Calculated properties

Formula & Symmetry & Case & Theory & Remark & Result \\
\hline
amorphous In-Ga-Zn-O (In:Ga:Zn = 1:1:4) & - & Ga atom (bonded to 4 O; 2.56 Å from the defect) at interstitial H (charge +1; as a hydroxyl; nearest metals Zn at 2.3 Å, Ga at 2.6 Å, Ga at 2.7 Å, In at 2.9 Å and Zn at 2.9 Å) & r²SCAN & not checked against measurements; a learned potential made the glass; without the cell's charged background, about 0.2 eV higher per unit of positive charge; with the core hole its sign may differ & initial-state ΔBE(Ga 1s) vs. the Ga mean in the defect-free film 0.05 eV; initial-state Ga 1s core-level binding energy shift relative to the same atom in the defect-free structure 0.18 eV \\
α-cristobalite SiO2(101) with 4.9 single silanols per nm² & - & band of the antisymmetric Si-O stretch of O bonded to Ru and two Si (one mode per cell) at the reacting site after the step O-Ru(C5H5)* + H2O → O-Ru(OH)* + CpH (earlier: RuCp2 binds at O-H and loses Cp as CpH), 1.6 nm² cell & r2SCAN+rVV10 & such values missed their lab check in r2SCAN+rVV10; the product may have lower forms & harmonic wavenumber 1025 cm⁻¹; harmonic frequency ω of the deuterated analog (D for H) 1025 cm⁻¹ \\
bare, unpassivated (-111) surface of the monoclinic polymorph of HfO$_2$ & - & Cl atom (in Cl3Ge; bonded to Ge) of reacted GeCl4 (split into Cl3Ge (on Hf and O) and Cl (on Hf)), adsorption density 0.76 nm⁻² & PBEsol ΔSCF on r2SCAN+rVV10 geometries & not checked against measurements; other products may be lower & ΔBE(Cl 2p3/2) vs. Cl bonded to Ge in GeCl$_4$(g) -0.92 eV \\
(2×1) Si(100) with one chlorine atom chemisorbed on each atom of the surface dimers & - & etch step (*Si)2(*SiCl)SnCl → the surface without it + SnCl2(g) (SnCl2 leaving, with its neighbour's Cl; Sn in place of the reacting Si atom), simulation box with 1.18 nm² in-plane area & HSE06-D3(BJ)//r2SCAN+rVV10 & r2SCAN+rVV10 missed its lab check on desorption; for the first to leave a perfect terrace; other bonds change too & ΔE for the reaction giving separated products 4.87 eV; desorption energy of the gas-phase product 0.85 eV \\
cubic diamond (carbon) & - & substitutional Mg next to substitutional Ge, spin state with total moment 1 μB for defect charge +1 and 0 μB for defect charge 0 & HISS & it has rearranged away from the named sites; such values missed their lab check & vertical transition energy for radiative electron capture, initial charge state +1 4.97 eV; vertical defect-to-conduction-band transition energy, initial charge 0 5.53 eV; E$_{em}$^vert (h⁺ capture, initial q = 0) 0.49 eV; E$_{opt}$ (vertical), hole photoionization to the valence band from charge +1 1.05 eV \\
adsorbate-free β-Ga$_2$O$_3$(010) & - & C atom (bonded to 2 H, C and S) of intact adsorbed EtSH, adsorption density 0.73 nm⁻² & r2SCAN+rVV10 & the surface is metastable, as it has a lower form; at best metastable, as a reacted form is lower & internuclear distance of the carbon-hydrogen bond 1.09 Å; d(C–C) 1.51 Å; internuclear distance of the carbon-sulfur bond 1.83 Å; vertical position with respect to the top non-H surface atom prior to adsorption 2.8 Å \\
reaction Ir(Me-amd)(CO)$_2$* → Ir(CH$_3$NC(CH$_3$)NCH$_2$)(CO)$_2$* + H* on Ir(111) precovered with 6.2 CH$_3$ per nm² & - & 1.61 nm² cell, Me-amd: N,N'-dimethylacetamidinate & RPBE//rev-vdW-DF2 & - & apparent activation barrier, referenced to the gas-phase reactant 2.43 eV; transition-state energy relative to that on the clean surface, both referenced to the gas phase 2.62 eV \\
MgZn7Se8 & F-43m & interstitial Ru, an ordered alloy & HSE & a lower state may be missing; this method missed its lab check on levels & 0–0 transition energy for electron capture starting from charge state +2 1.53 eV; relaxation energy for electron capture in charge state +2 0.48 eV; avg. phonon energy (e⁻ capture at q = +2) 21 meV; lower bound on the HR factor for electron capture at charge +2 23.1; classical electron capture barrier for charge state +2 0.57 eV; peak emission energy E$_{em}$ for electron capture at charge +2 (if radiative) 1.05 eV \\
distorted, bare (100) slab of cubic TaN & - & N atom (in C12H30N4W; bonded to 2 C and W) of reacted W(NtBu)2(NMe2)2 (split into C10H24N3W (on N and Ta) and C2H6N (on Ta)), adsorption density 0.65 nm⁻² & r2SCAN on r2SCAN+rVV10 geometries & the thin slab distorts; the surface is metastable, as it has a lower form; other products may be lower; the hole is probably overscreened in this small cell & Bader charge of N with the core hole (hole charge included) -1.18 e; extra electrons in the adsorbate's Bader volumes with the core hole relative to the ground state (overestimate of charge transfer) 0.72 \\
amorphous In-Ga-Zn-O (In:Ga:Zn = 2:3:1) & - & O atom (bonded to 2 In and 1 Ga; 3.55 Å from the defect) at interstitial H (charge -1; as H on metal; nearest metals Ga at 1.6 Å, In at 2.0 Å, Zn at 3.0 Å, Ga at 3.1 Å and In at 3.5 Å) & r²SCAN & not checked against measurements; a learned potential made the glass; usually not the lowest form at this charge; includes a lasting rearrangement of the glass; without the cell's charged background, about 0.2 eV higher per unit of positive charge; with the core hole its sign may differ & initial-state ΔBE(O 1s) vs. the O mean in the defect-free film -0.26 eV; initial-state O 1s core-level binding energy shift relative to the same atom in the defect-free structure 0.13 eV \\
silicon adatom on the silicon-terminated (110) face of C49-phase ZrSi$_2$ & - & most stable rearrangement of the surface atoms found with 1×1 periodicity & GGA-PBEsol & the same calculation in r2SCAN missed its lab check on pure metals' adatoms; its lowest form is Si vacancy plus 2 × Si adatom; may not be converged with the cell's size; a lower path may exist; this form of the face wouldn't be stable in equilibrium & activation energy for migration along [001] 0.86 eV; transition state energy E$_{TS}$ along [001] with the unreconstructed defect as the energy zero 0.54 eV \\
Ru/o-Hf$_{0.5}$Zr$_{0.5}$O$_2$/Ru stack in short circuit ((111)-oriented Pca2_1 film, (0001)-oriented metal) & - & 6 cation planes thick, ordered alloy, hcp Ru strained to fit the film, abrupt single-domain model, polarization counted from cubic fluorite, with In in place of all the outermost cations and 1/2 O removed for each outermost cation at its top interface, polarized toward the top interface & HSE06 band edges on the r2SCAN+rVV10 line-up & this method missed its lab check & n-type Schottky barrier with polarisation pointing away from the interface 2.30 eV; electron SBH at the interface on the head side of the polarization vector 3.33 eV; p-type Schottky barrier with polarisation pointing away from the interface 3.42 eV; hole barrier height for polarization directed toward the interface 2.40 eV \\
wurtzite GaN & P63mc & Li on Ga's site next to Sc on Ga's site, charge -2, Cs symmetry, local vibrational mode: the 2nd highest of 9, mostly of atoms other than the defect's Li & r²SCAN & may lie within the host's longitudinal optical band & harmonic wavenumber shift Δν for ¹⁵N-for-¹⁴N substitution at one nitrogen atom 2.03 Å from the defect's lithium -6.7 cm⁻¹ \\
O vacancy with added 2 H near the interface of SiO2 on Si0.75Ge0.25(110) strained to Si & - & distance from interface 1 into the amorphous SiO$_2$: 0.3 Å & HSE & one site in one model; the passivant doesn't stay bonded at the defect & total spin magnetic moment (q = +1) 1 Bohr magnetons; maximum Hirshfeld spin moment on a single atom (Si), charge state +1 0.26 Bohr magnetons \\
Si$_{0.5}$Ge$_{0.5}$(100) 2×1 with a single Cl bonded to each dimer atom & - & etch step (*GeCl)(*Si)2SiCl + Cl(g) → (*Si)2SiCl2 + *GeCl• (Cl• breaking the Si-Ge dimer bond, from the Si side), initial Si coordination: Cl at 2.05, Si at 2.35, Si at 2.36, Ge at 2.47 Å, lateral cell area 1.22 nm² & r2SCAN+rVV10 & this method missed its lab check on barriers; no saddle was found; one random arrangement of the alloy; semilocal DFT tends to lower or remove radicals' barriers; the barrier from the intact adsorbed state is unknown & activation energy from the initial state 0.00 eV \\
cubic ordered Ga$_{0.25}$Al$_{0.75}$P & P-43m & N atom occupying a P lattice site, ordered alloy, elemental reference states for all atomic chemical potentials & r2SCAN with HSE06 band edges & not checked against measurements & defect formation energy at mid-gap 0.24 eV; defect charge state q (E$_F$ at midgap) 0.00 e \\